Calculated properties

cobalt hydroxide in C2/m, (001) surface, H termination above O | r2SCAN+U+rVV10 | energy per unit area to cleave the crystal 43.2 meV Å⁻² | depth of empty surface states below the conduction band minimum 0.74 eV | mean of the two principal surface stresses (tension positive) 0.2 N/m
Mn₂TiS₆ in P-3m1, (0001) surface, S termination above Mn, S and S | r2SCAN+rVV10 | energy per unit area to cleave the crystal 21.4 meV Å⁻² | mean of the two principal surface stresses (tension positive) 0.1 N/m
CaSb₂O₄ in C2/m, (100) surface, Sb termination above SbO₂ | r2SCAN+rVV10 | energy per unit area to cleave the crystal 20.4 meV Å⁻² | mean of the two principal surface stresses (tension positive) -0.1 N/m
MnGeS₄ in C2/m, (100) surface, 2 S termination above MnGe | r2SCAN+rVV10 | energy per unit area to cleave the crystal 19.9 meV Å⁻² | mean of the two principal surface stresses (tension positive) 0.1 N/m
1T-tantalum disulfide in P-3m1, (0001) surface, S termination above Ta | r2SCAN+rVV10 | energy per unit area to cleave the crystal 25.2 meV Å⁻² | mean of the two principal surface stresses (tension positive) -0.1 N/m
BiSb₃Te₃ in R-3m, (0001) surface, Te termination above Bi | r2SCAN+rVV10 | energy per unit area to cleave the crystal 19.8 meV Å⁻² | mean of the two principal surface stresses (tension positive) 0.2 N/m
diyttrium carbide in P-3m1, (0001) surface, Y termination above C | r2SCAN+rVV10 | energy per unit area to cleave the crystal 108.6 meV Å⁻² | mean of the two principal surface stresses (tension positive) 0.1 N/m
ZnIn2SeS3 in P2/m, (001) surface, ending in Se over S | r2SCAN+rVV10 | energy per unit area to cleave the crystal 17.9 meV Å⁻² | mean of the two principal surface stresses (tension positive) 0.2 N/m
MnTiS₄ in P2/m, (001) surface, 2 S termination above MnTi | r2SCAN+rVV10 | energy per unit area to cleave the crystal 20.2 meV Å⁻² | mean of the two principal surface stresses (tension positive) 0.0 N/m
MnPtS4 in C2/m, (100) surface, ending in 2 S over MnPt | r2SCAN+rVV10 | energy per unit area to cleave the crystal 21.9 meV Å⁻² | mean of the two principal surface stresses (tension positive) 0.3 N/m
InGeTe in R-3m, (0001) surface, Te termination above In | r2SCAN+rVV10 | energy per unit area to cleave the crystal 16.0 meV Å⁻² | mean of the two principal surface stresses (tension positive) 0.0 N/m
Bi₃SbTe₆ in R-3m, (0001) surface, 4 Te termination above Bi₃Sb | r2SCAN+rVV10 | energy per unit area to cleave the crystal 19.8 meV Å⁻² | mean of the two principal surface stresses (tension positive) 0.2 N/m